Computed values

With EAM (force field), we obtain for WMo intermetallic [Cmme, No. 67] (+3% biaxial strain in the (100) plane, other dimensions held) an energy relative to the unstrained cell of 55.30 meV/atom and a mean in-plane stress, positive in tension of 17.24 GPa.

Calculations on Cd3SeTe2 [Cm] (+0.5% uniaxial strain along [001]) with PBEsol yield an energy relative to the unstrained cell of 0.040 meV/atom and a uniaxial stress, positive in tension of 0.119 GPa.

Calculations on Li8PbO6 [R-3] (+2.25% shear strain between [1-100] and [0001]) with PET-MAD-S 1.6 (machine-learned potential) yield an energy relative to the unstrained cell of 0.825 meV/atom and a shear stress of 1.310 GPa.

Calculations on NiO (nickel oxide) [P4_2/mmc, No. 131] (-2% uniaxial strain along [100]) with PBE yield an energy relative to the unstrained cell of 2.791 meV/atom and a uniaxial stress, positive in tension of -4.449 GPa.

Calculations on Ni2AuAlSb2 (nickel gold aluminum antimonide) [R3m, No. 160] (-3.6% biaxial strain in the (0001) plane, other dimensions held) with MACE-MPA-0 (machine-learned potential) yield an energy relative to the unstrained cell of 36.18 meV/atom and a mean in-plane stress, positive in tension of -9.828 GPa.

With PBEsol, we obtain for HfZr3N4 [R-3m] (-0.75% uniaxial strain along [0001]) (remark: doubtful) an energy relative to the unstrained cell of 0.771 meV/atom.

Calculations on hexagonal Li3P [P63/mmc] (+3% biaxial strain in the (0001) plane) with r2SCAN yield an energy relative to the unstrained cell of 9.456 meV/atom and a mean in-plane stress, positive in tension of 3.221 GPa.

With GFN1-xTB (tight binding), we obtain for hexagonal-diamond Ge [P6_3/mmc, No. 194] (+3% shear strain between [1-100] and [0001]) an energy relative to the unstrained cell of 1.838 meV/atom and a shear stress of 0.806 GPa.

Calculations on Ga3Al3As5Sb [P3m1, No. 156] (+1% biaxial strain in the (0001) plane) with GFN1-xTB (tight binding) yield an energy relative to the unstrained cell of 1.711 meV/atom and a mean in-plane stress, positive in tension of 1.156 GPa.

With rigid-ion Morse (force field), we obtain for delafossite CuAlO2 [R-3m, No. 166] (-2.4% biaxial strain in the (0001) plane) an energy relative to the unstrained cell of 14.64 meV/atom and a mean in-plane stress, positive in tension of -10.45 GPa.

Calculations on Hf2SnSiO8 [I-4m2, No. 119] (+3% biaxial strain in the (001) plane, other dimensions held) with PBE yield an energy relative to the unstrained cell of 24.93 meV/atom and a mean in-plane stress, positive in tension of 10.38 GPa.

Calculations on RbKCa2F6 (rubidium potassium calcium fluoride) [Fm-3m, No. 225] (+1% uniaxial strain along [001]) with WC yield an energy relative to the unstrained cell of 0.638 meV/atom and a uniaxial stress, positive in tension of 1.200 GPa.

With PBEsol, we obtain for Pt2Ru2GeSi3 [Pm, No. 6] (+3% biaxial strain in the (001) plane, other dimensions held) an energy relative to the unstrained cell of 35.05 meV/atom and a mean in-plane stress, positive in tension of 11.65 GPa.

With SevenNet-0 (machine-learned potential), we obtain for Pt3PdSi4 (platinum palladium silicide) [Pm, No. 6] (+2% uniaxial strain along [100], other dimensions held) an energy relative to the unstrained cell of 3.571 meV/atom and a uniaxial stress, positive in tension of 3.611 GPa.

With GFN1-xTB (tight binding), we obtain for GeSi5N8 [Pm, No. 6] (+1% biaxial strain in the (001) plane) an energy relative to the unstrained cell of 2.288 meV/atom and a mean in-plane stress, positive in tension of 3.145 GPa.

Calculations on In2Ga2AlSb5 (indium gallium aluminum antimonide) [Imm2, No. 44] (+3% biaxial strain in the (001) plane) with SevenNet-l3i5 (machine-learned potential) yield an energy relative to the unstrained cell of 8.942 meV/atom and a mean in-plane stress, positive in tension of 1.460 GPa.

With CHGNet 0.3.0 (machine-learned potential), we obtain for ZrTi2O6 (zirconium titanium oxide) [C2, No. 5] (+1.5% biaxial strain in the (100) plane) an energy relative to the unstrained cell of 1.055 meV/atom and a mean in-plane stress, positive in tension of 0.712 GPa.

With MACE-MPA-0 (machine-learned potential), we obtain for BaSrZrTiO6 [Pmm2, No. 25] (-0.75% uniaxial strain along [001]) an energy relative to the unstrained cell of 0.328 meV/atom and a uniaxial stress, positive in tension of -1.013 GPa.

Calculations on Ba2ZrTiO6 (barium zirconium titanium oxide) [Pmm2, No. 25] (+1% biaxial strain in the (001) plane) with PET-MAD-S 1.6 (machine-learned potential) yield an energy relative to the unstrained cell of 2.747 meV/atom and a mean in-plane stress, positive in tension of 3.132 GPa.

Calculations on B20 CoGe (+5.4% shear strain between [001] and [110]) with LDA yield an energy relative to the unstrained cell of 10.43 meV/atom and a shear stress of 5.294 GPa.

With CHGNet 0.3.0 (machine-learned potential), we obtain for InGa3O6 (indium gallium oxide) [R3, No. 146] (+3% biaxial strain in the (0001) plane, other dimensions held) an energy relative to the unstrained cell of 23.84 meV/atom and a mean in-plane stress, positive in tension of 11.22 GPa.

Calculations on Sn2SSe3 [P3m1, No. 156] (+2% biaxial strain in the (0001) plane) with PBE+D3(BJ) yield an energy relative to the unstrained cell of 6.918 meV/atom and a mean in-plane stress, positive in tension of 2.159 GPa.

Calculations on ScCu2GaO4 (scandium copper gallium oxide) [P-3m1, No. 164] (-0.8% uniaxial strain along [0001]) with PBE+U yield an energy relative to the unstrained cell of 0.865 meV/atom and a uniaxial stress, positive in tension of -2.653 GPa.

With rev-vdW-DF2, we obtain for hexagonal BN (-1.6% uniaxial strain along [1-100]) an energy relative to the unstrained cell of 6.232 meV/atom and a uniaxial stress, positive in tension of -13.77 GPa.